{"compound": "Zn2RuZr", "space_group": "Pmmn", "method": "r²SCAN", "remark": "elastically unstable", "elastic constant (C44) [GPa]": -20.4, "elastic constant (C55) [GPa]": 29.4, "elastic constant (C66) [GPa]": 16.3}